Calculated properties

[DFT-r2SCAN] Al8N3As4Sb (P3m1) (remark: doubtful: the result may have an error that comes from the set-up or the analysis): d_avg (Al site to first-shell neighbours) = 2.252 angstrom
[DFT-r2SCAN] Ru7Al3 (C2/m): d_avg (Al site to first-shell neighbours) = 2.745 angstrom
[DFT-r2SCAN] Al8N2AsP3Sb2 (C2): d_avg (Al site to first-shell neighbours) = 1.948 angstrom
[DFT-r2SCAN] Al6N3As2Sb (Cm): d_avg (Al site to first-shell neighbours) = 1.987 angstrom
[DFT-r2SCAN] CdAl2SiO6 (R3) (remark: doubtful: the result may have an error that comes from the set-up or the analysis): d_avg (Al site to first-shell neighbours) = 1.922 angstrom
[DFT-r2SCAN] Al3BNAs3 (Cm) (remark: doubtful: the result may have an error that comes from the set-up or the analysis): d_avg (Al site to first-shell neighbours) = 2.245 angstrom
[DFT-r2SCAN] Al5N2Sb3 (Cm): d_avg (Al site to first-shell neighbours) = 2.190 angstrom